At the r²SCAN level, HfSn3O8 (Pmn21) shows a heat of formation of -2.34 eV per atom.
According to r²SCAN, Mn2Pd5Al (No. 55) has a heat of formation of -0.64 eV per atom.
According to r²SCAN, Al3C4 (No. 194) has a heat of formation of 0.12 eV per atom.
According to r²SCAN, MgCuGaSn3As6 (No. 4) has a heat of formation of -0.16 eV per atom.
At the r²SCAN level, NaCa3SiS3 (No. 50) shows a heat of formation of -1.82 eV per atom.
At the r2SCAN+rVV10 level, Na3In2AlTe6 (No. 122) shows a heat of formation of -0.74 eV per atom.
At the r2SCAN+rVV10 level, GdSb17As6S36 (Pm) shows a heat of formation of -0.34 eV per atom.
At the PBEsol level, Sc4O4N (R-3m) shows a heat of formation of -3.12 eV per atom.
At the r²SCAN level, Hf3Hg2B4 (P-3m1) shows a heat of formation of -0.73 eV per atom.
At the HSE06 level, NaBiNiWO6 (R3) shows a heat of formation of -1.71 eV per atom.
According to r²SCAN, AgAu2Sc6Ga3O15 (No. 8) has a heat of formation of -2.74 eV per atom.
According to r2SCAN+rVV10, SrLaMnAlO6 (F-43m) has a heat of formation of -3.20 eV per atom.